First-principles data

When MgCdGe2P4 in I-4 is calculated with r2SCAN, the energy above hull is 0.0 meV/atom, the cohesive energy is 3.30 eV/atom and the density is 3.79 g/cm³.